DFT results

HfNi2Si2 (I4/mmm, No. 139), substitutional Zn impurity at the Si site (Zn_Si), site fraction 1/10; hybrid DFT (HSE06); electronic density of states near the Fermi level (within about 0.4 eV): 0.414 states/eV per atom
AsRhS(110) surface (P2_13, No. 198), 8.1 Å thick layer; HSEsol; computed Eg: 0.4 eV; vs measured: bulk AsRhS (phase not stated): band gap 1.2 eV
Al3HfNi4 (P4/mmm, No. 123), substitutional Cd impurity at the Al site (Cd_Al) (site 3 of 3), site fraction 1/12; DFT-PBEsol; electronic density of states near the Fermi level (within about 0.4 eV): 0.543 states/eV per atom
CaNi4Sn2(101) surface (I4/mcm, No. 140), 8.1 Å thick layer; DFT (r2SCAN); specific surface energy: 1.4 J/m2
NbNiSn (F-43m, No. 216), neutral Ni vacancy (V_Ni), 24-atom simulation cell; hybrid DFT (HSE06); electronic density of states near the Fermi level (within about 0.4 eV): 0.425 states/eV per atom
Nb2Ru (I4/mmm, No. 139), neutral Ru vacancy (V_Ru), 27-atom supercell, Ru-rich conditions; PET-MAD-S 1.6 (machine-learned potential); formation enthalpy: 2.2 eV
Al3Co3CuRu (P4mm, No. 99), neutral Ru antisite on the Al site (Ru_Al) (next to 8 Al, 4 Co, 1 Cu and 1 Ru), 32-atom supercell, referenced to the pure elements; DFT-PBEsol; formation enthalpy: 1.0 eV
Al2GaN2P (P3m1, No. 156); DFT-PBEsol; electronic density of states near the Fermi level (within about 0.2 eV): 0.106 states/eV per atom
SrMg3Cu8 (P3m1), Cd substituting for Mg (next to 12 Cu and 4 Mg), 1 in 9; mBEEF (remark: doubtful: it includes the strain energy of another functional's geometry); substitution energy E_sub: 0.4 eV
CdPd20Zn3 (I4/mmm, No. 139); MACE-MPA-0 (machine-learned potential); transverse wave speed cT in a polycrystalline solid: 2.100 km s⁻¹; Debye temperature from elastic constants: 282.5 K
FeSi2 (Cmce), Ir substituting for Si (site 2 of 2), 1 in 16; MACE-MPA-0 (machine-learned potential); substitution energy E_sub: 1.0 eV
Ag4BC23F20 (Imm2, No. 44); r2SCAN+D3(BJ); largest local spin magnetic moment μ_spin: 0.135 Bohr magnetons
GeSnV (P3_212, No. 153); PBEsol+SOC; total magnetic moment per atom: 0.1 μB per atom
Ge6Ta9V (Amm2, No. 38), neutral Ta vacancy (Vac_Ta) (next to 6 Ge, 7 Ta and 1 V), 32-atom supercell, referenced to the pure elements; PET-OMat-S (machine-learned potential); formation enthalpy: 0.6 eV
Co2Ni4Pt3 (C2/m, No. 12), substitutional Ag impurity at the Pt site (Ag_Pt) (next to 3 Co, 7 Ni and 2 Pt), site fraction 1/12; DFT-PBEsol; substitution energy E_sub: 1.1 eV
AuTa5 (Cmmm, No. 65); HSEsol; electronic density of states near the Fermi level (within about 0.4 eV): 0.685 states/eV per atom
InMg2SnSr (I4mm, No. 107), substitutional Na impurity at the Sr site (Na_Sr), site fraction 1/9; DFT (r2SCAN); substitution energy E_sub: 1.4 eV
Zr3Fe2Cu, (110) film, about 9 Å thick, with Zn for the outermost Cu; WC; electronic density of states near the Fermi level (within about 0.2 eV): 0.824 states/eV per atom
In2O5Si (P-1, No. 2); SevenNet-0 (machine-learned potential); bulk modulus B: 116 GPa
Hf3Pd5(110) surface (P4/mmm, No. 123), 9.6 Å thick layer; hybrid DFT (HSE06); electronic density of states near the Fermi level (within about 0.2 eV): 0.487 states/eV per atom
MgPdNiIn (F-43m), Cu substituting for Pd, 12.5% Cu; DFT (r2SCAN); a-axis lattice constant: 6.281 Å; mean distance between the dopant and its 8 nearest neighbours: 2.692 Å; relative change in mean atomic volume: -0.514 %
Ti3NbN4 (Pm-3m), Zr substituting for Ti, 1 in 12; DFT (r2SCAN); electronic density of states near the Fermi level (within about 0.4 eV): 0.427 states/eV per atom
α-CuI2O6, substitutional Cr impurity at the Cu site (Cr_Cu), site fraction 1/4; HISS (remark: doubtful); computed largest energy gap near the Fermi level: 0.944 eV
FeMnNi2(11-20) surface (R3m, No. 160), 4.9 Å thick layer; SevenNet-l3i5 (machine-learned potential); specific surface energy: 2.2 J/m2